{"formula": "CdMgZn3S2Te3", "sg": "Cm", "xc": "DFT-PBEsol", "remark": "doubtful", "direction-averaged optical dielectric constant": 7.351, "long-wavelength index of refraction (isotropic average)": 2.711}